Compound, System, Functional, Remark, Result
isolated Rb⁰–Nb⁰ atom pair, "lowest electronic state found, head-on collision, by centre-of-mass energy", scalar-relativistic MP2, not checked against measurements, internuclear separation at closest approach for E = 10 eV 1.740 Å; internuclear separation at closest approach for E = 30 eV 1.470 Å; internuclear separation at closest approach for E = 100 eV 1.169 Å; internuclear separation at closest approach for E = 300 eV 0.905 Å; internuclear separation at closest approach for E = 1000 eV 0.642 Å; internuclear separation at closest approach for E = 3000 eV 0.4615 Å
gaseous SiH(OH)2⁻, "singlet, anion of: hydridodihydroxosilicon", ωB97X-D3(BJ), -, Hirshfeld partial charge on silicon -0.21 e; partial charge (Hirshfeld) of the lone H on central Si -0.18 e; lowest Hirshfeld group charge among the hydroxyl ligands -0.31 e; maximum OH ligand charge (Hirshfeld) -0.30 e